{"compound": "KLiSnS2", "space_group": "C2/m", "system": "at 2 GPa", "method": "hybrid DFT (HSE06)", "volume [Å^3/atom]": 24.5}